First-principles data

1. adlayer of dmbd on Al/Ru-terminated RuAl(110), 1.77 nm² cell, dmbd: 2,3-dimethylbutadiene: optB88-vdW//rev-vdW-DF2 (remark: not checked against measurements) mean adsorption energy per adsorbate at 0.6 per nm² (negative values mean binding) -2.18 eV, mean adsorption energy per adsorbate at 1.1 per nm² (negative values mean binding) -2.19 eV, mean adsorption energy per adsorbate at 1.7 per nm² (negative values mean binding) -2.09 eV, mean adsorption energy per adsorbate at 2.3 per nm² (negative values mean binding) -2.08 eV, mean adsorption energy per adsorbate at 3.9 per nm² (negative values mean binding) -0.88 eV
2. one Sc atom on free-standing monolayer h-BN with a Stone-Wales defect, where it lands from above: r²SCAN+rVV10 (remark: this method missed its lab check) h above the central plane of the sheet 0.87 Å
3. CH3 adsorbed on Rh(211) precovered with 1.7 (EtCp) per nm², 1.78 nm² cell: rev-vdW-DF2 Bader net charge Q_ads -0.22 e, adsorbate-induced work function change -0.05 eV, harmonic ν_max of the adsorbate 3001 cm^-1
4. SiHI2/CoSi2(111) (Si-terminated) with 3.4 EtCp/nm² preadsorbed, in-plane cell area 1.49 nm²: r²SCAN+rVV10//rev-vdW-DF2 (remark: the same calculation in rev-vdW-DF2 missed its lab check on clean surfaces; an adsorbed state may be short-lived; the layer has a lower arrangement that the search missed; the clean surface's cell may differ in width) coverage-induced change in adsorption energy from the clean surface (positive if weaker) 1.09 eV
5. amorphous Ga-Zn-O with Ga:Zn = 2:1, Ga atom (bonded to 4 O; 3.14 Å from the defect) at interstitial H (charge -1; as H on metal; nearest metals Ga at 1.6 Å, Ga at 2.5 Å, Zn at 2.6 Å, Ga at 2.9 Å and Ga at 3.1 Å): r2SCAN meta-GGA (remark: such values missed their lab check; a learned potential made the glass; usually not the lowest form at this charge) ⁷¹Ga quadrupolar coupling constant C_Q 11.7 MHz, EFG asymmetry parameter η 0.77
6. gas-phase abstraction NbH3Cp2 + NH2 → NbH2Cp2 + NH3: transition-state theory with Eckart tunneling on r²SCAN-D4//ωB97X-D3(BJ) (remark: not checked against measurements; overstated, as the saddle lies below the reactants) log10 k_HPL at 100 °C (k in cm³/molecule/s) -10.6, log10 k_HPL at 200 °C (k in cm³/molecule/s) -11.0, log10 k_HPL at 300 °C (k in cm³/molecule/s) -11.2, log10 k_HPL at 400 °C (k in cm³/molecule/s) -11.4
7. 4H-SiC in P63mc, Al dopant on a Si site neighboring a vanadium dopant on a Si site, 4H polytype, charge 0, on the Si site with 4 C at 1.89 to 1.90 Å and the Si site with 4 C at 1.88 to 1.89 Å, atom: V with 4 C at 1.88 to 1.94 Å, part of the defect: HSE06 ΔSCF on r²SCAN geometries (remark: such values missed their lab check, which had only other elements) V 2p CLS vs. substitutional vanadium (V) on the Si site in charge state +1 -0.46 eV
8. a 6-layer stack of BN in Ab Ca Bc Ca Ab Bc stacking, sites lettered from the bottom, anions in capitals: HSE06 on r²SCAN+rVV10 geometries (remark: not checked against measurements) wavefunction weight on layer 5 from the bottom at the conduction band edge E_c 37 %, wavefunction weight on layer 6 from the bottom at the conduction band edge E_c 26 %